Computed values

Ba2Pd3As3 (Immm), neutral Pd vacancy (site 2 of 4), 32-atom cell / r2SCAN / density of states within about 0.4 eV of the Fermi energy 0.313 states/eV per atom
GaAlMgS2Se2 (P1, #1) / PBEsol / electron effective mass m* 0.24 m_e
Zn4Cd2S5Se (Cm, #8), neutral cadmium interstitial, 36-atom simulation cell, with respect to the elemental phases / rev-vdW-DF2 (remark: doubtful: it includes the strain energy of another functional's geometry) / formation energy E_f 3.01 eV
Ga7P2Sb5 (Cm), neutral Ga vacancy (site 7 of 7), 42-atom cell / r2SCAN / mean outward NN displacement Δr around the defect -0.483 Å / largest displacement magnitude among host-lattice atoms 2.071 Å
Ge2Si3C2 (R3m, #160) / r2SCAN / unit-cell edge length a 3.447 Å / unit-cell parameter c 61.21 Å
(100)-oriented Co3Mn surface (I4/mmm, #139), 6.9 Å slab / PBEsol / magnetic moment 1.66 μB/atom
(001)-oriented ZnMg3Ca surface (P2_1/m, #11), 7.8 Å slab / r2SCAN / surface formation energy 0.69 J/m²
VIr8Ni2 (P-1) / HSE12 / density of states within about 0.4 eV of the Fermi energy 0.608 states/eV per atom
HgCs2F4 (I4/mmm, #139), rubidium substituting for cesium, 10% Rb doping / r2SCAN / calculated max. energy gap near E_F 2.496 eV / calculated energy separation between the highest filled and lowest empty states 2.496 eV
Fe3O4 (I4_1/amd, #141), lithium substituting for iron (4-fold site), 1/12 substitution / r2SCAN / unit-cell edge length a 5.966 Å / unit-cell parameter c 8.446 Å / average distance from the dopant site to its 4 nearest neighbors 1.993 Å / change in average atomic volume -0.355 %
Cs2OsO2Cl4 (I4/mmm), (100) surface, 14.4 Å film / HISS / calculated smallest valence-to-conduction band gap at the same k-point 4.012 eV
ZrFeP (Pnma) / r2SCAN / bulk modulus K 211 GPa